{"compound": "Sc2ZrAs3", "space_group": "I4/mmm", "system": "on the lattice of Sc2TiAs3", "method": "hybrid DFT (HSE06)", "computed band gap [eV]": 0.00}
{"compound": "HfH4", "space_group": "C2/c, no. 15", "system": "pressure: 2 GPa", "method": "r²SCAN+rVV10", "volume [Å³/atom]": 6.3}
{"compound": "Cs2Li4Ac2BiSb3", "space_group": "Cm", "method": "PET-MAD-S 1.6 (machine-learned potential)", "lowest optical phonon at the zone centre (negative if imaginary) [cm⁻¹]": 39.37}
{"compound": "Pd2ScTe3", "space_group": "P-3m1", "method": "DFT (PBEsol)", "lowest optical phonon at the zone centre (negative if imaginary) [cm⁻¹]": 30.09}